DFT results

* rutile SnO₂, Ti replacing Sn, charge +1, spin 1/2, about C2v symmetry, nucleus: Sn with 6 O at 2.06 to 2.09 Å, 3.73 Å from the atom with the most spin, mean of 2 alike: HSE06 (remark: the isotropic part lacks core polarization) isotropic ¹¹⁹Sn hyperfine coupling a 15.6 MHz, axial ¹¹⁹Sn hyperfine coupling b (A∥ = a + 2b) -0.42 MHz